crystal; case; theory; remark; result
IrH(CO)4(ads) on NH-precovered Ir(111) with a NH areal density of 5.8 × 10^14 cm⁻²; A = 1.03 nm²; rev-vdW-DF2; "this method missed its lab check on clean surfaces; the layer rearranges into a higher form than its reference, and a lower one may exist; an adsorbed state may be short-lived"; ΔE_ads (negative for stable adsorption) -2.71 eV
hexagonal 2H-WSe2 (P63/mmc) with Se sites 2.08% occupied by Si (6.7×10²⁰ dopants/cm³); neutral dopants periodically arranged in the layered bulk, cell fixed to the undoped r2SCAN+rVV10 one, spin-orbit interaction omitted; TASK on r2SCAN+rVV10 geometries; not checked against measurements; "energy of the conduction-band valley on the K→H line at 0.25 of its length relative to the CB minimum, undoped host 0.096 eV; doping-induced change in the separation from the CB minimum of the conduction valley at 0.25 of the way from K to H -0.018 eV; energy of the K valence-band valley below the valence-band maximum in the undoped host 0.222 eV; change on doping in the depth of the valence valley at K below the valence band edge -0.131 eV"